Computed values

GeB$_{2}$Te in I-42d, No. 122; DD-r²SCANH with spin-orbit coupling; calculated bandgap energy 1.01 eV
Bi$_{2}$Te$_{3}$ in R-3m, No. 166; HSE06+D3; calculated bandgap energy 0.63 eV; vs lab value: band gap 0.15 eV (0 K)